First-principles data

## Mo2C (Pbcn), N trapped at a vacancy of C, N adjacent to 6 Mo
PBEsol on rescaled r2SCAN geometries results
remark: not checked against measurements; the lowest interstitial has a host atom off its site, which may take a high barrier to reach; in the undisturbed crystal it would dissolve less, bind to vacancies more strongly and perhaps move faster
binding energy of interstitial nitrogen to the vacancy excluding ZPE (positive for attraction): 2.06 eV
vacancy trap binding energy for the nitrogen interstitial (attraction positive, r2SCAN ZPVE included): 2.06 eV